{"formula": "α-quartz SiO2(0001) with 9.7 OH per nm² before adsorption, all in geminal Si(OH)2 pairs, after taking up 1.4 HCl per nm²", "case": "1.44 nm² cell", "xc": "r2SCAN+rVV10", "remark": "from a provisional projection", "mean ICOHP per Cl-H bond, added Cl with 1 H neighbors [eV]": -7.38, "ICOBI-derived mean bond order of Cl–H bonds formed by added Cl having 1 H in the first coordination shell": 0.79}